Simulation summary

When anatase TiO₂ co-doped with 1 Er and 1 Ta on Ti sites per 8 formula units (lowest-energy config. found, stress σ = 0, s.g. P1, ideal anatase axes a ≤ b) is calculated with DFT (PBEsol) (remark: the same calculation in PBEsol on the r2SCAN+rVV10 structure missed its lab check), the aa component of the electronic dielectric tensor is 6.15, the electronic dielectric constant ε∞ along b is 5.97 and the optical permittivity ε∞ along c is 5.47.
We ran LC-ωPBE-D3(BJ)/SMD//B3LYP-D4 with no outer waters on the aqueous conversion of [CoCl2(OH)(H2O)3] (octahedral, singlet) to [CoCl2(OH)(H2O)3] (octahedral, quintet) (remark: not checked against measurements; a closed shell was kept, though an open one is lower) and found that its standard Gibbs energy change (ΔG°, 25 °C) is 4.0 kJ mol⁻¹.